DFT results

According to r2SCAN+rVV10, BaKPt3Sb3 [P-6] has a net spin moment of 0.00 μB/atom.

According to optB88-vdW, SiTeZr [P4/nmm] has a net spin moment of 0.00 μB/atom.

According to r2SCAN+rVV10, RbLaPt4 [P-3m1] has a net spin moment of 0.00 μB/atom.

At the r²SCAN level, AgCa2Si2 [Cmcm] shows a net spin moment of 0.00 μB/atom.